* BaPbHf2O6 [P4/mmm], -1.6% biaxial strain in the (001) plane: PET-OMAD-S (machine-learned potential) strain energy E_s 8.921 meV per atom, direction-averaged in-plane stress σ_ip (positive for tension) -6.570 GPa
* cubic lanthanum hexaboride [Pm-3m]: r²SCAN N(E) within ~0.2 eV of E_F 0.116 states/eV per atom
* monoclinic ordered Hf0.5Zr0.5O2 [Pc]: GW (G0W0 from PBE) calculated bandgap 5.51 eV
* ordered PbTe0.5Se0.5, 2D slab: r²SCAN (remark: doubtful) ionisation energy 4.56 eV